DFT (r2SCAN) run on RuB in P-6m2 finished: mean linear thermal expansivity at 1000 K = 7.1 ×10⁻⁶ K⁻¹, mean linear thermal expansivity at 1300 K = 7.3 ×10⁻⁶ K⁻¹